PBEsol on HSE06 geometries run on ordered Hf₀.₅Zr₀.₅O₂ (Pc, no. 7), La–Ta complex (La_Hf–Ta_Hf), polar orthorhombic phase, Hf and Zr in alternate (001) planes, charge +1, spin 1/2, about C1 symmetry, nucleus: Ta with 7 O at 1.87 to 2.27 Å, part of the defect, 3.75 Å from the atom with the most spin (remark: transition-metal guests' couplings missed their lab check; a lower, rearranged state exists; the isotropic part lacks core polarization) finished: ¹⁸¹Ta anisotropic hyperfine parameter b (A∥ = a + 2b) = -0.16 MHz